First-principles data

HfSi2 [Cmcm], C49 structure, axes c < a < b, in shear on (010) along [001], other stresses relaxed by DFT-r2SCAN → true (Cauchy) shear stress when sheared by 19.2% 15.3 GPa, true (Cauchy) shear stress when sheared by 21% 14.5 GPa
hexagonal S2W [P6_3/mmc, #194], 2H polytype, in shear on (0001) along [2-1-10], other stresses relaxed by rev-vdW-DF2 → true (Cauchy) shear stress when sheared by 8.8% 0.65 GPa, true (Cauchy) shear stress when sheared by 10.5% 0.55 GPa
hexagonal CW [P-6m2, #187], WC-type structure, under a constant hydrostatic pressure of 4 GPa, in shear on (0001) along [1-100], other stresses relaxed, stress and strain counted from the hydrostatic state by RPBE → true (Cauchy) shear stress when sheared by 1.4% 4.22 GPa, true (Cauchy) shear stress when sheared by 3.5% 10.5 GPa, true (Cauchy) shear stress when sheared by 7% 20.3 GPa, true (Cauchy) shear stress when sheared by 10.5% 28.7 GPa, true (Cauchy) shear stress when sheared by 12.2% 31.8 GPa, true (Cauchy) shear stress when sheared by 14% 33.9 GPa
tetragonal F2Mg [P4_2/mnm, #136], rutile-type structure, in shear on (001) along [010], other stresses relaxed by DFT-PBEsol → true (Cauchy) shear stress when sheared by 1.4% 0.74 GPa, true (Cauchy) shear stress when sheared by 3.5% 1.84 GPa, true (Cauchy) shear stress when sheared by 7% 3.66 GPa, true (Cauchy) shear stress when sheared by 10.5% 5.47 GPa, true (Cauchy) shear stress when sheared by 14% 7.18 GPa, true (Cauchy) shear stress when sheared by 17.5% 8.85 GPa
Ru [Fm-3m], under a constant hydrostatic tension of 2 GPa, in shear on (111) along [11-2], other stresses relaxed, stress and strain counted from the hydrostatic state by DFT-r2SCAN (remark: past the first instability in r2SCAN) → true (Cauchy) shear stress when sheared by 10.5% 15.3 GPa, true (Cauchy) shear stress when sheared by 14% 19.5 GPa, true (Cauchy) shear stress when sheared by 17.5% 22.3 GPa, true (Cauchy) shear stress when sheared by 21% 23.5 GPa, true (Cauchy) shear stress when sheared by 24.5% 22.7 GPa
cubic AlAs [F-43m, #216], in shear on (110) along [1-10], other stresses relaxed by DFT-r2SCAN → true (Cauchy) shear stress when sheared by 1.4% 0.43 GPa, true (Cauchy) shear stress when sheared by 3.5% 1.07 GPa, true (Cauchy) shear stress when sheared by 7% 2.10 GPa, true (Cauchy) shear stress when sheared by 10.5% 3.06 GPa, true (Cauchy) shear stress when sheared by 14% 3.94 GPa, true (Cauchy) shear stress when sheared by 17.5% 4.72 GPa
orthorhombic Cu3Sn [Pmmn, #59], D0a structure, axes b < c < a, in shear on (001) along [010], other stresses relaxed by DFT-r2SCAN → true (Cauchy) shear stress when sheared by 1.4% 0.80 GPa, true (Cauchy) shear stress when sheared by 3.5% 1.94 GPa, true (Cauchy) shear stress when sheared by 7% 3.68 GPa, true (Cauchy) shear stress when sheared by 10.5% 5.08 GPa, true (Cauchy) shear stress when sheared by 12.2% 5.51 GPa, true (Cauchy) shear stress when sheared by 12.8% 5.54 GPa
tetragonal Al3Zr [I4/mmm, #139], D023 structure, in shear on (001) along [010], other stresses relaxed by DFT-PBEsol → true (Cauchy) shear stress when sheared by 21% 13.4 GPa, true (Cauchy) shear stress when sheared by 24.5% 14.2 GPa, true (Cauchy) shear stress when sheared by 25.4% 14.1 GPa, true (Cauchy) shear stress when sheared by 25.8% 7.22 GPa, true (Cauchy) shear stress when sheared by 26.2% 6.50 GPa, true (Cauchy) shear stress when sheared by 28% 4.67 GPa
cubic AlCo [Pm-3m, #221], in shear on (110) along [1-11], other stresses relaxed by DFT-r2SCAN (remark: run without spin, though a magnetic state lies lower at the highest stress) → true (Cauchy) shear stress when sheared by 21% 15.8 GPa, true (Cauchy) shear stress when sheared by 24.5% 16.2 GPa, true (Cauchy) shear stress when sheared by 28% 16.0 GPa, true (Cauchy) shear stress when sheared by 31.5% 15.4 GPa
cubic CTa [Fm-3m, #225], in shear on (111) along [11-2], other stresses relaxed by DFT-r2SCAN (remark: past the first instability in r2SCAN) → true (Cauchy) shear stress when sheared by 35% 53.7 GPa, true (Cauchy) shear stress when sheared by 38.5% 56.4 GPa, true (Cauchy) shear stress when sheared by 42% 58.0 GPa, true (Cauchy) shear stress when sheared by 45.5% 59.0 GPa, true (Cauchy) shear stress when sheared by 49% 59.3 GPa, true (Cauchy) shear stress when sheared by 52.5% 58.0 GPa
Be [P63/mmc], in shear on (0001) along [2-1-10], other stresses relaxed by DFT-r2SCAN → true (Cauchy) shear stress when sheared by 1.4% 2.45 GPa, true (Cauchy) shear stress when sheared by 3.5% 6.03 GPa, true (Cauchy) shear stress when sheared by 7% 11.5 GPa, true (Cauchy) shear stress when sheared by 10.5% 16.1 GPa, true (Cauchy) shear stress when sheared by 14% 19.2 GPa, true (Cauchy) shear stress when sheared by 15.8% 19.9 GPa